DFT results

| Crystal | Space group | System | Functional | Result |
|---|---|---|---|---|
| copper dialuminide | I4/mcm | bound F–vacancy pair, with the vacancy on the Cu site,, F in 2-fold Al coordination | r²SCAN | minimum F-Al distance 1.77 Å; distance from F to the nearest occupied ideal Al lattice site 1.34 Å; distance from F to the nearest Cu vacancy 3.2 Å |
| Al3Sc | Pm-3m | F trapped at a vacancy of Sc, F next to 3 Al | r²SCAN | minimum F-Al distance 1.92 Å; distance from F to the nearest ideal Sc lattice site (vacant) 1.61 Å |
| niobium trialuminide | I4/mmm | fluorine interstitial migration, highest-energy TS for 3D migration, F neighbors: 1 Al | r²SCAN | minimum F-Al distance 1.69 Å; distance between the F atom and the closest Al site of the perfect lattice 1.19 Å; F jump distance 1.69 Å |
| aluminum | Fm-3m | complex of substitutional Ru_Al with off-centre F_Al, 108-site supercell, pair separation 3.37 Å, lattice-site separation 3.99 Å, 2 common host neighbors, F coordinated by 3 Al | r²SCAN | minimum F-Al distance 1.93 Å; off-center displacement of F 1.53 Å |